DFT-r2SCAN run on Ga2SiTe (space group I-42d), (110) surface finished: E_vac − E_VBM = 5.0 eV
DFT-r2SCAN run on cubic K2LiAlF6 (111) surface (space group Fm-3m) finished: E_vac − E_VBM = 6.9 eV